formula; symmetry; system; method; remark; result
HfPt4Se9Te; P3m1, no. 156; +2.4% biaxial strain in the (0001) plane; r2SCAN+D3(BJ); without LO-TO splitting; top optical phonon 227 cm⁻¹
TaOs2In; Fm-3m; -; GGA-PBEsol; -; "lattice constant a 6.345 Å; density 17.58 g/cm³; mean distance to the nearest neighbour 2.748 Å"